Simulation summary

- NiAl (CsCl prototype) with Ni replaced by Al at the asymmetric Σ27 (1 -4 1)//(-11 -4 5) 35.4° grain boundary, lowest arrangement found, 3.83 antisite atoms per nm²: GGA-PBEsol (remark: not checked against measurements) segregation energy from a substitutional site in bulk NiAl (negative if bound) (mean per antisite atom) -1.45 eV